* dissociation of adsorbed CH3CH2I into adsorbed CH3CHI and H on Cl-precovered Mo(110) (8.9 Cl atoms per nm²), 1.12 nm² cell: harmonic transition-state theory on RPBE//rev-vdW-DF2 (remark: the layer rearranges into a higher form than its reference, and a lower one may exist) log10 of the reverse rate constant in s⁻¹ at 300 °C, per site at unit coverages 10.8, log10 of the reactive sticking coefficient at 300 °C, neglecting site blocking by the layer -31.9